Computed values

When Ga_Ge (site 2 of 3) in monoclinic Ge3Si3N8 [Pm, no. 6] (site fraction 1/6) is calculated with PBEsol, the substitution energy is 1.21 eV.

When Mn_Na in rhombohedral thallium sodium fluoride (TlNaF2) [R-3m, no. 166] (site fraction 1/7) is calculated with PBEsol (remark: doubtful), the substitution energy is 2.06 eV.

We ran PET-OMAD-S (machine-learned potential) on Pb substituting for Li (3-fold site) in Li2CdZnF6 [R3] (1 in 8) and found that its substitution energy is 3.60 eV.

We ran r2SCAN on Sc_Zr in C14 ZrOs2 (site fraction 1/12) and found that its substitution energy is 0.02 eV.

We ran PBE on Sr_Y in cubic yttrium hexaboride [Pm-3m, no. 221] (site fraction 1/8) and found that its substitution energy is -0.38 eV.

When Cd_In in orthorhombic In2Ga4P3Sb3 [Pmm2, no. 25] (site fraction 1/4) is calculated with PBE+D3 (remark: doubtful: it includes the strain energy of another functional's geometry), the substitution energy is 0.05 eV.

When Sn substituting for Al (next to 8 Al and 4 Cu) in CuAl3 [C2/m] (1 in 27) is calculated with PBEsol, the substitution energy is 0.64 eV.

When Al substituting for Ga in zinc-blende GaAs [F-43m] (1 in 16) is calculated with PBE (remark: doubtful), the substitution energy is -0.26 eV.

We ran r2SCAN+rVV10 on Au_Co (site 2 of 2) in triclinic cobalt nickel silicide (Co4NiSi10) [P-1, no. 2] (site fraction 1/8) (remark: doubtful: it includes the strain energy of another functional's geometry) and found that its substitution energy is 2.13 eV.

We ran PET-OMat-S (machine-learned potential) on W_Ta in monoclinic titanium niobium tantalum carbide (TiNb2TaC4) [P2/m, no. 10] (site fraction 1/4) and found that its substitution energy is 1.60 eV.

We ran PET-OMat-S (machine-learned potential) on As_Se (next to 2 Hf and 1 Sn) in monoclinic hafnium tin selenide (HfSnSe4) [P2/m, no. 10] (site fraction 1/16) (remark: doubtful: it includes the strain energy of another functional's geometry) and found that its substitution energy is 1.68 eV.

When Pb_Al in cubic gallium aluminum nitride (Ga3AlN4) [P-43m, no. 215] (site fraction 1/4) is calculated with PBEsol, the substitution energy is 5.94 eV.

We ran PBE on a vanadium dopant on a Ti site in orthorhombic titanium tin oxide (TiSnO4) [Cmmm, no. 65] (site fraction 1/4) (remark: doubtful: it includes the strain energy of another functional's geometry) and found that its substitution energy is 2.37 eV.

When Cl substituting for Se (site 2 of 2) in Zn3S2Se [Cm] (1 in 6) is calculated with r2SCAN (remark: doubtful: it includes the strain energy of another functional's geometry), the substitution energy is 1.65 eV.

When Se_Sb in orthorhombic Al4As3Sb [Pmm2, no. 25] (site fraction 1/4) is calculated with PBE, the substitution energy is -0.18 eV.

When Zn_Al (site 2 of 2) in defect chalcopyrite CdAl2Te4 [I-4, no. 82] (site fraction 1/10) is calculated with PET-OMat-S+D3(BJ) (machine-learned potential), the substitution energy is 0.59 eV.

When Au_Pt in cubic barium platinum silicide (BaPtSi) [P2_13, no. 198] (site fraction 1/8) is calculated with PBE, the substitution energy is 0.85 eV.

We ran PET-OMAD-S (machine-learned potential) on Si_N (next to 3 Al and 1 Ga) in monoclinic Ga4AlN3P2 [Cm, no. 8] (site fraction 1/9) and found that its substitution energy is 3.27 eV.

When Te substituting for Cl (next to 1 Li) in Cs2LiInCl4 [P4mm] (1 in 16) is calculated with PBEsol, the substitution energy is 3.84 eV.

We ran PBE+D3(BJ) on As_S (next to 3 Mo) in hexagonal titanium molybdenum sulfide (TiMoS4) [P-6m2, no. 187] (site fraction 1/16) and found that its substitution energy is 1.83 eV.

We ran MACE-MPA-0 (machine-learned potential) on Al_Sn (site 2 of 2) in orthorhombic Ag-Zn-Sn compound Ag3Zn3Sn2 [Pmm2, no. 25] (site fraction 1/8) and found that its substitution energy is -0.23 eV.

When I_Se (site 1 of 2) in triclinic Cd3Hg3Se2Te4 [P1, no. 1] (site fraction 1/4) is calculated with LDA (remark: doubtful: it includes the strain energy of another functional's geometry), the substitution energy is 0.28 eV.

We ran LDA on Bi_Mo (site 1 of 4) in monoclinic Mo4SSeTe6 [Pm, no. 6] (site fraction 1/8) (remark: doubtful: it includes the strain energy of another functional's geometry) and found that its substitution energy is 3.24 eV.

When Sb substituting for Sn in SnS2 [I41/amd] (1 in 8) is calculated with optB86b-vdW (remark: doubtful: it includes the strain energy of another functional's geometry), the substitution energy is 0.93 eV.

We ran RPBE on P_O (site 2 of 4) in tetragonal barium strontium hafnium oxide (BaSr2Hf3O9) [P4/mmm, no. 123] (site fraction 1/18) (remark: doubtful: it includes the strain energy of another functional's geometry) and found that its substitution energy is 6.62 eV.

When Sc_Ta in orthorhombic Ta-Re compound TaRe [Cmmm, no. 65] (site fraction 1/16) is calculated with PBEsol (remark: doubtful: it includes the strain energy of another functional's geometry), the substitution energy is 0.35 eV.

We ran MACE-MPA-0 (machine-learned potential) on Cl_O in rhombohedral sodium thallium oxide (NaTlO2) [R-3m, no. 166] (site fraction 1/14) and found that its substitution energy is 0.75 eV.

When Co_Ga in luzonite-type Ga3InP4 (site fraction 1/12) is calculated with MACE-MPA-0+D3(BJ) (machine-learned potential), the substitution energy is 0.95 eV.

When Cu_Zn in trigonal cadmium mercury zinc sulfide (CdHgZnS3) [P3m1, no. 156] (1 in every 4, with +2% equibiaxial strain parallel to (0001) in the ordered crystal's frame) is calculated with r2SCAN (remark: doubtful: it includes the strain energy of another functional's geometry), the substitution energy is 1.89 eV.

When Li_Au in pyrite-type gold diantimonide (site fraction 1/8) is calculated with r2SCAN, the substitution energy is -0.03 eV.

When Nb_Ti in orthorhombic titanium dioxide [Pnma, no. 62] (site fraction 1/8) is calculated with PBEsol, the substitution energy is 1.69 eV.

When Se substituting for As (site 1 of 3) in In4PAs3 [R3m] (1 in 12) is calculated with PET-OMat-S (machine-learned potential), the substitution energy is -0.54 eV.